Calculated properties

We ran DFT (PBEsol) on rhombohedral Al5CuNi (No. 160) and found that its lattice parameter a is 2.781 Å and its c lattice constant is 44.47 Å.

We ran DFT (PBEsol) on a neutral Ge vacancy (site 1 of 2) in GeSi4 (R3m) (30-atom cell, Si-rich) and found that its energy of formation is 3.35 eV.

We ran DFT-LDA on TiMoTe4 (C2/m) (remark: doubtful: it includes the strain energy of another functional's geometry) and found that its formation energy per atom is -0.37 eV atom⁻¹.

When a (100)-oriented orthorhombic SnTiAs2Te2 surface (No. 44) (3.6 Å film) is calculated with DFT (PBE), the surface energy σ is 0.32 J/m2.

When a neutral Ar interstitial in La3AgSiS7 (P63) (24-atom cell, from the pure elements) is calculated with DFT (PBEsol), the energy of formation is 2.96 eV.

When a (001)-oriented film of Mo5W2 (about 10 Å thick ({411} on the underlying cubic axes)) is calculated with DFT (PBE), the lattice parameter a is 4.474 Å, the length of lattice vector b is 9.515 Å, the average nearest-neighbour interatomic distance is 2.632 Å and the vertical height h between the lowest and highest atoms is 9.300 Å.

We ran DFT (PBEsol) on the (11-20) surface of ZrSiC2 (R3m) (8.2 Å film) and found that its surface energy σ is 1.47 J/m2.

When orthorhombic SnCu2Ag (No. 59) is calculated with DFT (PBEsol), the density of states N(E) averaged over approximately EF ± 0.2 eV is 0.258 states/eV per atom.

When orthorhombic Pt3Ru (No. 44) is calculated with DFT (PBEsol), the density of states N(E) averaged over approximately EF ± 0.4 eV is 1.489 states/eV per atom, the direction-averaged Drude plasma frequency is 5.182 eV, the direction-averaged resistivity scaling figure of merit (ρ0λ) is 6.653 10⁻¹⁶ Ω m² and the enthalpy of mixing ΔH_mix with respect to pure P63/mmc ruthenium and P63/mmc platinum is 52.63 meV/atom.

We ran DFT (PBE) on a (11-20)-oriented trigonal AlGa2Sb3 surface (No. 156) (4.4 Å film) and found that its ionization potential is 4.92 eV.

We ran DFT (PBE) on a (100)-oriented orthorhombic CoMnSi surface (8.6 Å film) and found that its density of states N(E) averaged over approximately EF ± 0.2 eV is 0.579 states/eV per atom, its spin polarization near EF is -2.02 % and its largest local spin magnetic moment μ_spin is 3.361 μB.

We ran WC on a (110)-oriented β1-ZnNi surface (9.4 Å film) and found that its density of states N(E) averaged over approximately EF ± 0.2 eV is 0.492 states/eV per atom.